Computed values

According to r²SCAN molecular dynamics, a recoiling P atom in InP (#216) (PKA bonded to 4 In, 144-atom supercell, T = 0 K, recoil about 3° off [100] and 52° from the direction to a bonded neighbor, impact parameter 1.9 Å with the In atom 4.5 Å ahead) (remark: not checked against measurements) has a minimum recoil energy to leave any persistent lattice defect of 10.4 eV and a displacement threshold energy E$_{d}$ for creating a Frenkel pair of any atom of 10.4 eV.
At the r²SCAN molecular dynamics level, a recoiling Hf atom in HfO$_{2}$ (baddeleyite-type P2_1/c (a < b < c, β = 99°), 7-fold coordinated by O, 192 atoms, T = 0 K, PKA direction [0.39 -0.19 -1], 57° from the direction toward a bonded neighbour, passing 1.2 Å from the O atom 3.5 Å ahead) (remark: this method missed its lab check in oxides; may be off, as a trajectory didn't conserve energy well) shows a minimum recoil energy to leave any persistent lattice defect of 41.0 eV and a displacement threshold energy E$_{d}$ for creating a Frenkel pair of any atom of 44.8 eV.
According to r²SCAN molecular dynamics, a recoiling Al atom in Al$_{2}$O$_{3}$ (corundum lattice, primary knock-on atom with 6 bonds to O, 190-atom simulation cell at 0 K, initial velocity along [0.22 -0.47 0.25 1], 41° off the direction of a bond partner, impact parameter 0.7 Å for the Al atom 2.6 Å ahead) (remark: this method missed its lab check in oxides; an atom ends near the limit at which its site counts as vacant; not every stronger kick left damage) has a displacement threshold energy E$_{d}$ for creating a Frenkel pair of any atom of 37.4 eV.
According to r²SCAN molecular dynamics, a recoiling Sb atom in Sb$_{2}$Te$_{3}$ (Bi2Te3-type, 6 Te nearest neighbours, 140 atoms, 0 K, lattice fixed at r2SCAN+rVV10, PKA launched about 3° off [10$\bar{1}$0], 42° away from a bonded neighbour, passing 2.1 Å from the Te atom lying 2.4 Å ahead) (remark: not checked against measurements; an atom ends near the limit at which its site counts as vacant) has a displacement threshold energy E$_{d}$ for creating a Frenkel pair of any atom of 9.52 eV.